Calculations on TaReN in P4/nmm with r2SCAN yield an average volume per atom of 12.1 Å^3/atom.